According to r2SCAN+rVV10, C3Bi in R-3m has a formation enthalpy of 0.04 eV per atom.

According to GGA-PBE, Ta₄W₃Os₂Cu in R3̄m has a formation enthalpy of -0.13 eV per atom.

According to r2SCAN+rVV10, CsKPt₃Se₄ in Cmme has a formation enthalpy of -0.77 eV per atom.

According to r2SCAN+rVV10, BaCaMgAs₂ in Cmc2₁ has a formation enthalpy of -1.32 eV per atom.

At the r²SCAN level, calcium perchlorate (Ca(ClO₄)₂) in C2/m shows a formation enthalpy of -0.63 eV per atom. Experimentally, Ca(ClO4)2 (Pbca) has a formation enthalpy of -176.09 kcal/mol (298 K).

According to r²SCAN, La₂MgBi₂ in P4/mbm has a formation enthalpy of -0.90 eV per atom.

According to GGA-PBE, KBiF₄ in I4₁/amd has a formation enthalpy of -2.57 eV per atom.

According to r²SCAN, Ni₆Sn₂Si in P6̄2m has a formation enthalpy of -0.23 eV per atom.